Simulation summary

At the r²SCAN with HSE06 band edges + a hydrogenic model with r²SCAN's band mass level, interstitial Ti in alpha-Ga2O3 in R-3c (in the growth that favours it most, with chemical potentials relative to the elements of -3.44 eV for Ti) (remark: a lower state may be missing; not checked against measurements) shows a formation energy in the 0 charge state with the Fermi level at the valence band maximum of 6.98 eV.

According to r²SCAN with HSE06 band edges + a polaron self-interaction correction, Sr on Si's site in alpha-Si3N4 in P31c (on the 6c site with 4 N neighbours at a mean 1.74 Å, in the growth that favours it most, with chemical potentials relative to the elements of -2.25 eV for Sr and -1.6 eV for Si) (remark: not converged with the cell's size; not checked against measurements) has a formation energy in the -1 charge state with the Fermi level at the valence band maximum of 7.79 eV and a defect formation energy at mid-gap of 4.73 eV.

At the r²SCAN with HSE06 band edges level, a Ba-for-Zr substitution in ZrO<sub>2</sub> in P4<sub>2</sub>/nmc, #137 (at the chemical-potential limit giving the lowest formation energy, Δμ(Ba) = -5.72 eV, Δμ(Zr) = -8.96 eV (elemental references)) (remark: not checked against measurements) shows a formation energy in the 0 charge state with the Fermi level at the valence band maximum of 4.84 eV, a formation energy in the -1 charge state with the Fermi level at the valence band maximum of 7.06 eV, a formation energy in the -2 charge state with the Fermi level at the valence band maximum of 8.28 eV and a defect formation energy at mid-gap of 2.57 eV.

At the hybrid DFT (HSE06) level, a substitutional Y dopant in Ge (Δμ<sub>i</sub> = 0 for all elements, relative to the elemental phases) (remark: an unsure finite-size correction; not converged with the cell's size; a hybrid suits this metal reservoir poorly; not checked against measurements) shows a formation energy in the 0 charge state with the Fermi level at the valence band maximum of 1.62 eV.

According to r²SCAN with HSE06 band edges, Mo on Al's site in GaAl3P4 in P-43m (an ordered alloy, in the growth that favours it most, with chemical potentials relative to the elements of -1.16 eV for Mo and -1.24 eV for Al) (remark: not checked against measurements) has a formation energy in the +2 charge state with the Fermi level at the valence band maximum of 1.68 eV, a formation energy in the +1 charge state with the Fermi level at the valence band maximum of 1.56 eV, a formation energy in the 0 charge state with the Fermi level at the valence band maximum of 2.93 eV, a formation energy in the -1 charge state with the Fermi level at the valence band maximum of 4.98 eV, a formation energy in the -2 charge state with the Fermi level at the valence band maximum of 7.86 eV and a defect formation energy at mid-gap of 2.72 eV.

At the r²SCAN with HSE06 band edges level, a Si-for-Ga substitution in ordered Ga<sub>0.125</sub>Al<sub>0.875</sub>N in Cm, #8 (ordered alloy, under the most favorable growth conditions for the defect, Δμ_Si = -1.24 eV and Δμ_Ga = 0 eV relative to the elemental phases) (remark: not checked against measurements) shows a formation energy in the +1 charge state with the Fermi level at the valence band maximum of -2.77 eV, a formation energy in the -1 charge state with the Fermi level at the valence band maximum of 8.18 eV and a defect formation energy at mid-gap of -0.16 eV.

At the r²SCAN with HSE06 band edges level, an interstitial Mo atom in baddeleyite-type HfO<sub>2</sub> (best-case growth conditions for incorporation, μ_Mo = 0 eV with the elemental standard state as zero) (remark: a lower state may be missing; not checked against measurements) shows a formation energy in the +2 charge state with the Fermi level at the valence band maximum of -1.48 eV, a formation energy in the +1 charge state with the Fermi level at the valence band maximum of 1.94 eV, a formation energy in the 0 charge state with the Fermi level at the valence band maximum of 6.21 eV and a defect formation energy at mid-gap of 4.20 eV.

According to r²SCAN with HSE06 band edges, a Sb-for-Be substitution in α-BeO (at the chemical-potential limit giving the lowest formation energy, Δμ(Sb) = 0 eV, Δμ(Be) = -3.61 eV (elemental references)) (remark: not converged with the cell's size; not checked against measurements) has a formation energy in the +1 charge state with the Fermi level at the valence band maximum of 2.80 eV, a formation energy in the 0 charge state with the Fermi level at the valence band maximum of 8.88 eV, a formation energy in the -1 charge state with the Fermi level at the valence band maximum of 15.60 eV, a formation energy in the -2 charge state with the Fermi level at the valence band maximum of 23.22 eV and a defect formation energy at mid-gap of 7.58 eV.

At the r²SCAN with HSE06 band edges level, a P-for-Cd substitution in zinc blende CdS (μ_P − μ_P(elemental) = 0 eV, μ_Cd − μ_Cd(elemental) = 0 eV) (remark: an unsure finite-size correction; not checked against measurements) shows a formation energy in the +3 charge state with the Fermi level at the valence band maximum of 0.06 eV.

According to r²SCAN with HSE06 band edges, a Na-for-Al substitution in alpha-Al<sub>2</sub>O<sub>3</sub> (at the chemical-potential limit giving the lowest formation energy, Δμ(Na) = -2.44 eV, Δμ(Al) = -6.62 eV (elemental references)) (remark: not checked against measurements) has a formation energy in the -2 charge state with the Fermi level at the valence band maximum of 8.57 eV and a defect formation energy at mid-gap of 0.46 eV.

At the r²SCAN with HSE06 band edges level, Ge on Si's site in Si2ON2 in Cmc21 (in the growth that favours it most, with chemical potentials relative to the elements of 0 eV for Ge and -1.69 eV for Si) (remark: an unsure finite-size correction; not checked against measurements) shows a formation energy in the -3 charge state with the Fermi level at the valence band maximum of 18.77 eV and a formation energy in the -4 charge state with the Fermi level at the valence band maximum of 25.55 eV.

According to r²SCAN with HSE06 band edges, a Sb-for-Mg substitution in MgO (at the chemical-potential limit giving the lowest formation energy, Δμ(Sb) = 0 eV, Δμ(Mg) = -3.47 eV (elemental references)) (remark: an unsure finite-size correction; not checked against measurements) has a formation energy in the +3 charge state with the Fermi level at the valence band maximum of -5.79 eV and a formation energy in the +2 charge state with the Fermi level at the valence band maximum of -2.56 eV.

According to r²SCAN with HSE06 band edges, an In-for-Pb substitution in Pb<sub>2</sub>ZrTiO<sub>6</sub> in R3m, #160 (site 3a, first shell 9 × O at 2.77 Å on average, in the dopant's best-case growth limit, with In at -0.89 eV and Pb at 0 eV versus their elemental reference phases) (remark: not checked against measurements) has a formation energy in the +1 charge state with the Fermi level at the valence band maximum of -0.62 eV, a formation energy in the 0 charge state with the Fermi level at the valence band maximum of 1.99 eV, a formation energy in the -1 charge state with the Fermi level at the valence band maximum of 3.97 eV and a defect formation energy at mid-gap of 1.32 eV.

According to r²SCAN with HSE06 band edges, an interstitial Cr atom in anatase (TiO<sub>2</sub>) (best-case growth conditions for incorporation, μ_Cr = -0.15 eV with the elemental standard state as zero) (remark: a lower state may be missing; not checked against measurements) has a formation energy in the +4 charge state with the Fermi level at the valence band maximum of -11.98 eV, a formation energy in the +3 charge state with the Fermi level at the valence band maximum of -9.49 eV, a formation energy in the +2 charge state with the Fermi level at the valence band maximum of -6.27 eV and a defect formation energy at mid-gap of -4.71 eV.

At the r²SCAN with HSE06 band edges level, a Hf-for-Ta substitution in B-Ta<sub>2</sub>O<sub>5</sub> (at the chemical-potential limit giving the lowest formation energy, Δμ(Hf) = -9.21 eV, Δμ(Ta) = -8.07 eV (elemental references)) (remark: not checked against measurements) shows a formation energy in the +1 charge state with the Fermi level at the valence band maximum of 1.47 eV, a formation energy in the -1 charge state with the Fermi level at the valence band maximum of 3.00 eV and a defect formation energy at mid-gap of 0.63 eV.

According to r²SCAN+rVV10 with HSE06 band edges, a Ru-for-Mo substitution in 2H-MoTe<sub>2</sub> (at the chemical-potential limit giving the lowest formation energy, Δμ(Ru) = -1.24 eV, Δμ(Mo) = -0.92 eV (elemental references)) (remark: not checked against measurements) has a formation energy in the +2 charge state with the Fermi level at the valence band maximum of 0.60 eV, a formation energy in the +1 charge state with the Fermi level at the valence band maximum of 0.85 eV, a formation energy in the 0 charge state with the Fermi level at the valence band maximum of 1.47 eV and a defect formation energy at mid-gap of 1.45 eV.

According to r²SCAN with HSE06 band edges, an interstitial Na atom in cubic BAs in F-43m, #216 (best-case growth conditions for incorporation, μ_Na = -1.34 eV with the elemental standard state as zero) (remark: a lower state may be missing; not checked against measurements) has a formation energy in the +1 charge state with the Fermi level at the valence band maximum of 4.42 eV and a defect formation energy at mid-gap of 5.34 eV.

At the r²SCAN with HSE06 band edges level, a H-for-Si substitution in β-MoSi<sub>2</sub> (at the chemical-potential limit giving the lowest formation energy, Δμ(H) = -0.71 eV, Δμ(Si) = -0.49 eV (elemental references)) (remark: an unsure finite-size correction; not checked against measurements) shows a formation energy in the -3 charge state with the Fermi level at the valence band maximum of 1.56 eV.

At the r²SCAN+rVV10 with HSE06 band edges level, a W-for-Ge substitution in alpha-GeTe (at the chemical-potential limit giving the lowest formation energy, Δμ(W) = -0.17 eV, Δμ(Ge) = 0 eV (elemental references)) (remark: the defect may not keep this charge in a larger cell; not checked against measurements) shows a formation energy in the +3 charge state with the Fermi level at the valence band maximum of 2.65 eV and a formation energy in the +2 charge state with the Fermi level at the valence band maximum of 2.29 eV.

At the r²SCAN with HSE06 band edges level, a B-for-F substitution in rhombohedral YOF (at the chemical-potential limit giving the lowest formation energy, Δμ(B) = -0.64 eV, Δμ(F) = -5.94 eV (elemental references)) (remark: an unsure finite-size correction; not checked against measurements) shows a formation energy in the +4 charge state with the Fermi level at the valence band maximum of -11.60 eV, a formation energy in the -4 charge state with the Fermi level at the valence band maximum of 27.77 eV and a defect formation energy at mid-gap of 1.68 eV.

At the r²SCAN with HSE06 band edges level, interstitial As in HfZrO4 in P21 (an ordered alloy, in the growth that favours it most, with chemical potentials relative to the elements of 0 eV for As) (remark: a lower state may be missing; not checked against measurements) shows a formation energy in the +3 charge state with the Fermi level at the valence band maximum of -2.08 eV, a formation energy in the +2 charge state with the Fermi level at the valence band maximum of 1.19 eV, a formation energy in the +1 charge state with the Fermi level at the valence band maximum of 3.81 eV, a formation energy in the 0 charge state with the Fermi level at the valence band maximum of 7.55 eV, a formation energy in the -1 charge state with the Fermi level at the valence band maximum of 10.80 eV and a formation energy in the -2 charge state with the Fermi level at the valence band maximum of 14.83 eV.

According to r²SCAN+rVV10 with HSE06 band edges, a Na-for-Sn substitution in α-SnO in P4/nmm, #129 (at the chemical-potential limit giving the lowest formation energy, Δμ(Na) = -1.54 eV, Δμ(Sn) = 0 eV (elemental references)) (remark: an unsure finite-size correction; not checked against measurements) has a formation energy in the -1 charge state with the Fermi level at the valence band maximum of 0.60 eV and a defect formation energy at mid-gap of 0.46 eV.

According to r²SCAN+rVV10 with HSE06 band edges + a hydrogenic model with r²SCAN's band mass, a Ge-for-Te substitution in tellurantimony (Sb<sub>2</sub>Te<sub>3</sub>) (Wyckoff position 6c, coordinated by 3 Sb at an average distance of 3.00 Å, most favourable growth conditions, Δμ_Ge = 0 eV and Δμ_Te = -0.22 eV relative to the elemental phases) (remark: an unsure finite-size correction; not checked against measurements) has a formation energy in the 0 charge state with the Fermi level at the valence band maximum of 1.12 eV and a formation energy in the -1 charge state with the Fermi level at the valence band maximum of 1.12 eV.

At the r²SCAN+rVV10 with HSE06 band edges level, an interstitial Cl atom in h-BN in P6<sub>3</sub>/mmc, #194 (best-case growth conditions for incorporation, μ_Cl = -1.2 eV with the elemental standard state as zero) (remark: a lower state may be missing; not converged with the cell's size; not checked against measurements) shows a formation energy in the +1 charge state with the Fermi level at the valence band maximum of 3.17 eV, a formation energy in the 0 charge state with the Fermi level at the valence band maximum of 4.34 eV, a formation energy in the -1 charge state with the Fermi level at the valence band maximum of 6.27 eV and a defect formation energy at mid-gap of 3.51 eV.